First-principles data

HgSnPb2Te4 (No. 44) by PBEsol -> total-energy difference E − E(ordered P4mm) -0.992 meV per atom
Cd2AgCCl (No. 74), atomic ordering with Ima2 symmetry by PBE+D3(BJ) (remark: doubtful: it includes the strain energy of another functional's geometry) -> total-energy difference E − E(ordered P4mm) -9.516 meV per atom